Calculated properties

Crystal, Space group, System, Functional, Result
Ca2ScPt2, C2/c, -, DFT (r2SCAN), resistivity–mean free path product along the worst axis 32.6 ×10⁻¹⁶ Ω m²
Nb₂MnNi₃, #194, -, DFT (r2SCAN), formation energy -0.19 eV atom⁻¹
EuSnF₇, #4, -, DFT (r2SCAN), m_e*[010] 28 m_e
Pd₃BiP, #62, -, DFT (r2SCAN), Pd-4d N(E_F) per eV per Pd atom 0.30; Bi-6s N(E_F) per eV per Bi atom 0.041; Bi-6p N(E_F) per eV per Bi atom 0.48; P-3p N(E_F) per eV per P atom 0.59
Sr₃Sn₄Sb, #140, 119Sn Mössbauer spectrum, DFT (r2SCAN), isomeric shift of Sn referred to CaSnO₃ or SnO₂ 2.28 mm/s; tin quadrupole splitting Δ -0.46 mm/s; principal component of the electric field gradient at the tin site 5.51 ×10²¹ V/m²; η_Q(Sn) 0.09
BaCa₂LaIn₄, #166, -, DFT (r2SCAN), resistivity–mean free path product along the worst axis 20.1 ×10⁻¹⁶ Ω m²
scheelite-type YAsO4, I41/a, -, DFT (r2SCAN), closest As–O contact distance 1.70 angstrom; closest Y–O contact distance 2.34 angstrom
AgIrO₄, #2, -, hybrid DFT (HSE06), max. abs. magnetic moment per Ir atom (within atomic spheres) 0.42 Bohr magnetons; max. abs. magnetic moment per O atom (within atomic spheres) 0.38 Bohr magnetons
Tl₂Pb₃HfSe₆, #12, -, r2SCAN+rVV10, ⟨V_Bader⟩(Tl) 28.7 Å³; ⟨V_Bader⟩(Pb) 27.0 Å³; ⟨V_Bader⟩(Hf) 14.1 Å³; ⟨V_Bader⟩(Se) 31.7 Å³
Mg₈RhPd₂, #71, -, DFT (r2SCAN), N(E_F) 0.38 per eV per atom
PdAg4Au4, I4/mmm, -, DFT (r2SCAN), average QTAIM charge of Pd 0.00 e; average QTAIM charge of Ag 0.18 e; average QTAIM charge of Au -0.18 e
Rb3Ta3O6(BO3)2, P-62m, -, DFT (r2SCAN), per-atom electron population of the occupied O(2p) states 5.0; centre of gravity of the occupied O 2p states with respect to the top of the valence band -2.41 eV